Crystal; Space group; Method; Remark; Top optical phonon [cm⁻¹]
monoclinic Hf₆CN₅; C2/m, No. 12; PET-OMAD-S (machine-learned potential); without LO-TO splitting; 645
LiCdBi; F-43m; PET-OMat-S (machine-learned potential); without LO-TO splitting; 205